Simulation summary

Compound  Symmetry  Case  Theory  Remark  Solute-vacancy binding energy (positive if they attract) [eV]
TiAl3  I4/mmm  vanadium diffusion via vacancies, begun from V on an Al site and an Al vacancy, lowest pair configuration with V relocated to an Ti site  PBEsol on r2SCAN geometries  not checked against measurements; a lower, disordered structure isn't counted; the host rearranges differently round the pair and the lone vacancy  0.26
RhAl  Pm-3m  bismuth diffusion via vacancies, Al-site substitutional–vacancy pair, vacancy also on the Al site  DFT (r2SCAN)  not checked against measurements  0.88
Ni2Si  Pnma  Fe migration by the vacancy mechanism, on Ni's site, paired with a vacancy of Ni, axes b < a < c  PBEsol on r2SCAN geometries  not checked against measurements  -0.01
Ru2Al3  I4/mmm  Au migration by the vacancy mechanism, starting from Au on Al's site and a vacancy of Al, whose lowest pair has Au moved to Ru's site  PBEsol on r2SCAN geometries  not checked against measurements; the host rearranges differently round the pair and the lone vacancy  0.41
NbC  Fm-3m  iridium diffusion via vacancies, Nb-site substitutional–vacancy pair, vacancy also on the Nb site  PBEsol on r2SCAN geometries  not checked against measurements; the ideal crystal is unstable in this method  0.26
NbSi2  P6222  Rh migration by the vacancy mechanism, on Si's site, paired with a vacancy of Si  DFT (r2SCAN)  not checked against measurements  0.77
Pd2Si  P-62m  Ru migration by the vacancy mechanism, on Pd's site, paired with a vacancy of Pd  PBEsol on r2SCAN geometries  not checked against measurements  0.13
Ti2N  P42/mnm  Cr migration by the vacancy mechanism, on Ti's site, paired with a vacancy of Ti  DFT (r2SCAN)  not checked against measurements  0.25
TaB2  P6/mmm  silver diffusion via vacancies, Ta-site substitutional–vacancy pair, vacancy also on the Ta site  PBEsol on r2SCAN geometries  not checked against measurements  0.11
W2C  P-31m  platinum diffusion via vacancies, W-site substitutional–vacancy pair, vacancy also on the W site  RPBE on r2SCAN geometries  not checked against measurements  0.30
MoN  Pnma  rhodium diffusion via vacancies, on the Mo site, paired with a V_Mo, axes b < c < a  optB86b-vdW on r2SCAN geometries  not checked against measurements; the perfect host can distort, which makes this less sure  0.34
Re  P63/mmc  La migration by the vacancy mechanism, on Re's site, paired with a vacancy of Re  PBEsol on r2SCAN geometries  not checked against measurements; may not be converged with the cell's size  1.94
NbN  P-6m2  nickel diffusion via vacancies, N-site substitutional–vacancy pair, vacancy also on the N site  RPBE on r2SCAN geometries  not checked against measurements  0.75
AuAl2  Fm-3m  yttrium diffusion via vacancies, Al-site substitutional–vacancy pair, vacancy also on the Al site  PBEsol on r2SCAN geometries  not checked against measurements; may not be converged with the cell's size  0.68
PtAl2  Fm-3m  magnesium diffusion via vacancies, Al-site substitutional–vacancy pair, vacancy also on the Al site  PBEsol on r2SCAN geometries  not checked against measurements  0.07
MoC  P-6m2  rhenium diffusion via vacancies, Mo-site substitutional–vacancy pair, vacancy also on the Mo site  RPBE on r2SCAN geometries  not checked against measurements; a structure wasn't relaxed in its final electronic state  0.07
RuSi  Pm-3m  K migration by the vacancy mechanism, on Si's site, paired with a vacancy of Si  PBEsol on r2SCAN geometries  not checked against measurements; may not be converged with the cell's size  -0.45
IrO2  P4_2/mnm  yttrium diffusion via vacancies, Ir-site substitutional–vacancy pair, vacancy also on the Ir site  optB86b-vdW on r2SCAN geometries  not checked against measurements; a structure wasn't relaxed in its final electronic state  0.37
MoP  P-6m2  titanium diffusion via vacancies, Mo-site substitutional–vacancy pair, vacancy also on the Mo site  optB86b-vdW on r2SCAN geometries  not checked against measurements; a structure wasn't relaxed in its final electronic state  0.01
V2AlC  P6_3/mmc  silver diffusion via vacancies, Al-site substitutional–vacancy pair, vacancy also on the Al site  DFT (r2SCAN)  not checked against measurements  -0.09
TiC  Fm-3m  Y migration by the vacancy mechanism, on Ti's site, paired with a vacancy of Ti  PBEsol on r2SCAN geometries  not checked against measurements  1.05
NiSi2  Fm-3m  Ir migration by the vacancy mechanism, starting from Ir on Si's site and a vacancy of Si, whose lowest pair has Ir moved to Ni's site  optB86b-vdW on r2SCAN geometries  not checked against measurements; may not be converged with the cell's size; the host rearranges differently round the pair and the lone vacancy  -0.07
Ni2Al3  P-3m1  tin diffusion via vacancies, Al-site substitutional–vacancy pair, vacancy also on the Al site  DFT (r2SCAN)  not checked against measurements; the host rearranges differently round the pair and the lone vacancy; in the lowest pair an atom of Ni has filled the Al vacancy and left its own site empty  0.54
TiTaN2  I4_1/amd  zinc diffusion via vacancies, ordered alloy, substitutional on the N site, paired with a N vacancy  optB86b-vdW on r2SCAN geometries  not checked against measurements  0.66
RuAl  Pm-3m  potassium diffusion via vacancies, Ru-site substitutional–vacancy pair, vacancy also on the Ru site  PBEsol on r2SCAN geometries  not checked against measurements; may not be converged with the cell's size  0.67
ZrC  Fm-3m  silicon diffusion via vacancies, Zr-site substitutional–vacancy pair, vacancy also on the Zr site  RPBE on r2SCAN geometries  not checked against measurements  2.71
TaC  Fm-3m  Na migration by the vacancy mechanism, on Ta's site, paired with a vacancy of Ta  optB86b-vdW on r2SCAN geometries  not checked against measurements  -0.18
ZrB2  P6/mmm  germanium diffusion via vacancies, Zr-site substitutional–vacancy pair, vacancy also on the Zr site  DFT (r2SCAN)  not checked against measurements; may not be converged with the cell's size  0.90
Mo3Al  Pm-3n  bismuth diffusion via vacancies, Mo-site substitutional–vacancy pair, vacancy also on the Mo site  optB86b-vdW on r2SCAN geometries  not checked against measurements  2.31
Ti3SiC2  P6_3/mmc  vanadium diffusion via vacancies, Si-site substitutional–vacancy pair, vacancy also on the Si site  PBEsol on r2SCAN geometries  not checked against measurements  -0.02
ZrSi2  Cmcm  manganese diffusion via vacancies, substitutional on the Zr site, bound to V_Zr, lattice parameters c < a < b  RPBE on r2SCAN geometries  not checked against measurements  0.04
Au  Fm-3m  titanium diffusion via vacancies, Au-site substitutional–vacancy pair, vacancy also on the Au site  DFT (r2SCAN)  not checked against measurements  0.04